bare Mo(110), C atom (bonded to 3 C and Ru; C-C 1.41 to 1.50 Å, C-Ru 2.20 Å; one of 2 alike) of intact adsorbed (2,4-dimethylpentadienyl)(ethylcyclopentadienyl)ruthenium, coverage 0.89 per nm² / PBEsol ΔSCF on r2SCAN+rVV10 geometries (remark: its lab check passed, but had no case like this; partly dissociated, with a bond stretched by over 18%) / C 1s BE (vs. EF, one-point calibration to experiment): 284.99 eV
bare α-Al2O3(0001), C atom (in C2H5; bonded to 2 H and C, and to Al of the surface; one of 2 alike) of reacted AlEt3 (split into C2H5Al (on O) and 2 × C2H5 (on Al)), coverage 0.73 per nm² / PBEsol ΔSCF on r2SCAN+rVV10 geometries (remark: its lab check passed, but had no case like this; other products may be lower) / binding energy Eb of the carbon 1s level with respect to the vacuum level of the surface without adsorbates (calibrated to one measured line): 287.75 eV
hydroxylated monoclinic HfO₂(-111) surface (2.3 terminal OH/nm², 2.3 bridging OH/nm²), C atom (bonded to H and 2 C; one of 3 alike) of intact adsorbed pyridine, adsorbate coverage of 0.76 per nm² / PBEsol ΔSCF on r2SCAN+rVV10 geometries (remark: its lab check passed, but had no case like this) / binding energy Eb of the carbon 1s level with respect to the vacuum level of the surface without adsorbates (calibrated to one measured line): 290.81 eV
unpassivated silicon (100) in the p(2×2) tilted-dimer structure, C atom (bonded to 3 H and N; one of 8 alike) of intact adsorbed Sn(NMe2)4, adsorbate coverage of 0.85 per nm² / r2SCAN ΔSCF on r2SCAN+rVV10 geometries (remark: its lab check passed, but had no case like this; at best metastable, as a reacted form is lower) / binding energy Eb of the carbon 1s level with respect to the vacuum level of the surface without adsorbates (calibrated to one measured line): 290.25 eV
α-cristobalite SiO2(101) with 2.4 OSiMe3 and 2.4 OH per nm², C atom (bonded to 2 H, C and Al; C-C 1.53 Å, C-Al 1.97 Å; one of 2 alike) of intact adsorbed AlEt3, coverage 0.61 per nm² / HSE06 ΔSCF on r2SCAN+rVV10 geometries (remark: its lab check passed, but had no case like this; one of several forms of this termination) / binding energy Eb of the carbon 1s level with respect to the vacuum level of the surface without adsorbates (calibrated to one measured line): 287.54 eV
bare TiN(100), C atom (in C3H5O2; bonded to 2 H and 2 C) of reacted EtCOOH (split into C3H5O2 (on Ti) and H (on Ti)), coverage 0.86 per nm² / RPBE ΔSCF on r2SCAN+rVV10 geometries (remark: its lab check passed, but had no case like this; other products may be lower; the hole is probably overscreened in this small cell; a charge-transfer final state, so the main line may lie higher) / C 1s BE (vs. EF, one-point calibration to experiment): 286.13 eV
Ir(111) with a quarter monolayer of O adsorbed at fcc hollows in a (2×2) pattern, C atom (bonded to 3 H and N; one of 3 alike) of intact adsorbed NMe3, adsorbate coverage of 0.98 per nm² / PBEsol ΔSCF on r2SCAN+rVV10 geometries (remark: its lab check passed, but had no case like this) / C 1s BE (vs. EF, one-point calibration to experiment): 285.04 eV
clean RuAl(110) surface, C atom (bonded to H, N and 2 C; one of 2 alike) of intact adsorbed SiH3(NiPr2), adsorbate coverage of 1.00 per nm² / r2SCAN ΔSCF on r2SCAN+rVV10 geometries (remark: its lab check passed, but had no case like this; at best metastable, as a reacted form is lower) / C 1s BE (vs. EF, one-point calibration to experiment): 285.88 eV
bare Ru(0001), C atom (bonded to H, 2 C and Hf, and to Ru of the surface; one of 5 alike) of intact adsorbed HfCp2Me2, coverage 0.99 per nm² / RPBE ΔSCF on r2SCAN+rVV10 geometries (remark: its lab check passed, but had no case like this; at best metastable, as a reacted form is lower) / C 1s BE (vs. EF, one-point calibration to experiment): 284.76 eV
(0001) surface of β-Si₃N₄ with NH₂ and NH coverages of 6.0 and 6.0 nm⁻², C atom (in C12H27HfO3; bonded to O and 3 C; one of 3 alike) of the adsorbed product of the step N-H* + Hf(OtBu)4 → N-Hf(OtBu)3* + tBuOH, adsorbate coverage of 0.67 per nm² / r2SCAN ΔSCF on r2SCAN+rVV10 geometries (remark: its lab check passed, but had no case like this; the product may have lower forms) / binding energy Eb of the carbon 1s level with respect to the vacuum level of the surface without adsorbates (calibrated to one measured line): 290.69 eV
H-terminated Si₀.₅Ge₀.₅(100)-(2×1) (one H per dimer atom), C atom (bonded to 3 H and N; one of 2 alike) of intact adsorbed 1,3-dimethylimidazol-2-ylidene, adsorbate coverage of 0.82 per nm² / PBEsol ΔSCF on r2SCAN+rVV10 geometries (remark: one random arrangement of the alloy; at best metastable, as a reacted form is lower; a bond of the surface opens) / binding energy Eb of the carbon 1s level with respect to the vacuum level of the surface without adsorbates (calibrated to one measured line): 291.50 eV